Compound	Symmetry	Case	Theory	Remark	Total magnetic moment per cell [μB]	Largest atomic spin magnetic moment [μB]
calcium thiosilicate	No. 70	point defect Na_Ca, 1 out of 8	MS0	doubtful: the moment doesn't fit the electron count, so bands are partly filled on this k-mesh	0.876	0.139
stannite copper cadmium germanium selenide	No. 121	point defect Rh_Cd, 1 out of 5	DFT-r2SCAN	doubtful: the moment doesn't fit the electron count, so bands are partly filled on this k-mesh	0.852	0.387